Computed values

amorphous-phase InGaZnO4, O atom (bonded to 3 In; 3.10 Å from the defect) at an O vacancy holding one H (charge -1; as H on metal; the missing O was bonded to 3 In and 1 Zn; nearest metals In at 2.1 Å, Zn at 2.3 Å, In at 2.5 Å, In at 2.8 Å and Ga at 3.0 Å) by r2SCAN (remark: not checked against measurements; a learned potential made the glass; it may ionize in a larger cell; metals trap two of the electrons, and in HSE06 such forms are almost never as stable as charge +1; includes a lasting rearrangement of the glass; without the cell's charged background, about 0.2 eV higher per unit of positive charge; with the core hole its sign may differ) -> O 1s binding energy shift in the initial-state approximation, relative to the O mean in the pristine film -0.40 eV, defect-induced initial-state shift in the O 1s binding energy of the same atom -0.29 eV